Computed values

At the r2SCAN+rVV10 level, the ligand transfer Cl* + Zn(CH3)2 → CH3* + ZnCl(CH3), which hands CH3 to a top Hf atom (originally bonded to 4 O and 3 Cl) on Cl-covered monoclinic HfO₂(1̄11), 9.2 Cl atoms/nm² (1.31 nm² supercell) (remark: this method missed its lab check on barriers; a far lower form of the product probably exists; includes the strain of a crowded layer) shows a reverse barrier (from the adsorbed products) of 0.04 eV.